DFT results

Calculations on FePd₆Ru (space group No. 123) with PBEsol+DMFT yield a calculated electronic band gap of 0.00 eV.
Calculations on PdCuZn4 (space group C2/m) with HSE06 yield a calculated electronic band gap of 0.00 eV.
As measured, unstrained B (phase not stated) has a band gap of 1.5 eV (300 K). Calculations on α-B (space group No. 166) (+1.6% [11-20] uniaxial strain, lateral dimensions fixed) with TASK yield a calculated electronic band gap of 1.58 eV.
With rev-vdW-DF2, we obtain for TaS₂ (space group No. 166) a N(E) within ~0.2 eV of E_F of 0.503 states/eV per atom.